Simulation summary

AgNaS (space group Pnma), on the lattice of AgCuS / PBEsol / mean nearest-neighbour distance 2.521 angstrom / average Na-site bond length (3 nearest neighbors) 2.781 angstrom
Lu2ScAlO6 (space group I4/m) / PBEsol / unit-cell edge length a 5.354 angstrom / unit cell dimension c 7.583 angstrom / D_calc 7.913 g/cm³ / mean nearest-neighbour distance 1.967 angstrom
BaSnRu2O6 (space group P4/mmm) / SevenNet-l3i5 (machine-learned potential) / shear modulus (VRH average) 48.05 GPa / Hill-averaged Young's modulus 131.6 GPa / elastic modulus C11 230.4 GPa / elastic modulus C12 156.6 GPa / elastic modulus C13 137.0 GPa / elastic modulus C33 201.3 GPa
TaIr3 (space group Pm-3m), lattice parameters set to HfIr3 values / LDA (remark: without LO-TO splitting) / top zone-centre optical mode 172 cm^-1